According to r2SCAN, RuGa2 (Fddd) has a modulus of rigidity of 100 GPa and a Young's modulus E of 254 GPa.
According to r2SCAN, Cd2B2O5 (cadmium pyroborate) (P-1, triclinic) has a modulus of rigidity of 33 GPa and a Young's modulus E of 90 GPa.
According to r2SCAN, HfBeSi (P63/mmc, hexagonal) has a modulus of rigidity of 126.8 GPa and a Young's modulus E of 298 GPa.
According to r2SCAN, LiLu3Au2In3 (P-62m) has a modulus of rigidity of 38 GPa and a Young's modulus E of 98 GPa.
According to r2SCAN+rVV10, BaZn2As2 (P-3m1, trigonal) has a modulus of rigidity of 35 GPa and a Young's modulus E of 88 GPa.
At the r2SCAN level, Cs2PtO2 (Immm, orthorhombic) (non-spin-polarized) shows a modulus of rigidity of 26 GPa and a Young's modulus E of 69 GPa.
At the r2SCAN level, BiCuF6 (R-3, rhombohedral) shows a modulus of rigidity of 20 GPa and a Young's modulus E of 44 GPa.
According to r2SCAN+rVV10, PbCdTe2 (P212121, orthorhombic) has a modulus of rigidity of 15.5 GPa and a Young's modulus E of 40.2 GPa.
At the PBE level, NdTiN2 (R-3m, rhombohedral) shows a modulus of rigidity of 118.6 GPa and a Young's modulus E of 295 GPa.
According to r2SCAN, Os3Ir2Cu (P-6m2, hexagonal) has a modulus of rigidity of 167 GPa and a Young's modulus E of 431 GPa.
At the r2SCAN level, Ti5Be2B4 (Imm2, orthorhombic) shows a modulus of rigidity of 156 GPa and a Young's modulus E of 360 GPa.
At the PBE level, EuOs4B4 (P42/n, tetragonal) shows a modulus of rigidity of 103 GPa and a Young's modulus E of 271 GPa.
According to r2SCAN, PdSe (palladium(II) selenide) (P42/m, tetragonal) has a modulus of rigidity of 25 GPa and a Young's modulus E of 69 GPa.
At the PBE level, ScCo3B2 (P6/mmm, hexagonal) shows a modulus of rigidity of 131.5 GPa and a Young's modulus E of 330 GPa.
At the PBE level, bcc vanadium shows a modulus of rigidity of 35 GPa and a Young's modulus E of 100 GPa. In experiments on V (Im-3m), the shear modulus is 46.9 GPa (293 K) and the Young's modulus is 136 GPa.
According to PBE, α-lithium gallate has a modulus of rigidity of 72.6 GPa and a Young's modulus E of 182 GPa.